indium gallium zinc oxide [P2/m, No. 10], N dopant on an O site neighboring a Si dopant on a Ga site, Ga and Zn ordered in rows, charge 0, on the O site with 2 Ga at 1.90 Å and 2 Zn at 1.99 to 2.34 Å, atom: N with 1 Si at 1.70 Å, 1 Ga at 1.93 Å and 2 Zn at 1.98 to 2.18 Å, part of the defect / HSE06 ΔSCF on r2SCAN geometries (remark: such values missed their lab check) / N 1s core-level binding energy shift relative to substitutional N on the O site in charge state -1: 0.81 eV
gaseous BiF4, name: bismuth tetrafluoride / binary-encounter-Bethe (BEB) theory on Hartree-Fock orbitals with an ωB97M-V threshold (remark: not checked against measurements; its ionization threshold is unsure) / total electron-impact ionization cross section at 12 eV: 0.00660 Å² / total electron-impact ionization cross section at 15 eV: 0.0923 Å² / total electron-impact ionization cross section at 20 eV: 0.635 Å² / total electron-impact ionization cross section at 30 eV: 2.77 Å² / total electron-impact ionization cross section at 50 eV: 5.19 Å² / total electron-impact ionization cross section at 70 eV: 6.27 Å²